compound & space group & case & theory & remark & result \\
\hline
CdSnSbP & I2$_{1}$2$_{1}$2$_{1}$ & conduction-band electrons & r2SCAN with spin–orbit coupling & The undoped crystal's own electrons and holes change the coefficient by 10 μV/K or more up to 10¹⁸ per cm³ at 600 K and up to 10¹⁹ at 900 K, and the second set's often at heavier doping and lower temperature too. Those values hang on the gap, and on giving electrons and holes the same relaxation time. r2SCAN usually makes a gap too narrow. HSE06 gives these bands a gap of 0.28 eV & S at carrier concentration 1e+18 cm⁻³ and T = 300 K -85 μV/K; S at carrier concentration 1e+19 cm⁻³ and T = 300 K -47 μV/K \\
Bi$_{2}$ZnPdO$_{6}$ & R3 & - & r2SCAN meta-GGA & signs depend on the cell's orientation & ionic contribution to the Pockels coefficient r$_{13}$ 5.71 pm/V; ionic contribution to the Pockels coefficient r$_{33}$ 3.46 pm/V; ionic contribution to the Pockels coefficient r$_{51}$ 4.58 pm/V; ionic contribution to the Pockels coefficient r$_{11}$ -3.39 pm/V; ionic contribution to the Pockels coefficient r$_{41}$ -2.58 pm/V; ionic contribution to the Pockels coefficient r$_{22}$ 1.56 pm/V \\
MgFe2O4 & Fd-3m & - & r2SCAN+U and HSE06 & - & ν of the strongest IR band 336 cm^-1; maximum IR mode intensity 4599 km/mol; total IR intensity 5571 km/mol; highest infrared-active longitudinal optical mode frequency 676 cm^-1 \\
chalcopyrite copper thiogallate & - & hole carriers & r2SCAN with spin–orbit coupling & - & S at carrier concentration 1e+18 cm⁻³ and T = 600 K 678 μV/K; S at carrier concentration 1e+19 cm⁻³ and T = 600 K 481 μV/K; S at carrier concentration 1e+20 cm⁻³ and T = 600 K 294 μV/K; S at carrier concentration 1e+21 cm⁻³ and T = 600 K 142 μV/K \\